With r2SCAN, we obtain for Ru4AlSi3 in Im-3m (remark: doubtful: it includes the strain energy of another functional's geometry) an energy of mixing ΔE_mix (reference states: RuAl and RuSi, both in space group Pm-3m) of -56.11 meV atom⁻¹.